First-principles data

According to PBEsol on r2SCAN geometries, vacancy-mediated Mn diffusion in hafnium mononitride (Fm-3m) (on Hf's site, paired with a vacancy of Hf) (remark: the same calculation in r2SCAN missed its lab check) has an Ea for diffusion at constant cv of 3.41 eV.